formula & case & method & mean length of the stretching bonds [Å] \\
\hline
α-cristobalite SiO2(101) surface with 4.9 single silanol groups per nm² & band of the antisymmetric Si-C stretch of CH3 bonded to Si (mixed with the rock of CH3 bonded to Si; one mode per cell) at the reacting site before the step O-SiMe3* + MgCp2 → O-Mg(C5H5)* + Si(C5H5)Me3 (earlier: SiMe3(NMe2) binds at O-H and loses NMe2 as HNMe2), 1.6 nm² cell & rev-vdW-DF2 & 1.871 \\